Simulation summary

Formula, Symmetry, Method, "Band centre from the Fermi level (filled shells, As 4s) [eV]", "Electrons per atom (filled shells, As 4p)", "Band centre from the Fermi level (filled shells, As 4p) [eV]"
ordered La2BiSb0.5As0.5, "P2/m, No. 10", r2SCAN+rVV10, -9.85, 3.9, -1.91